Within r2SCAN, Ba8SiGeBr8 in P-1 is found to have an energy of mixing from Ba4SiBr4 and Ba4GeBr4 in the C2/m structure of -0.007 meV/atom.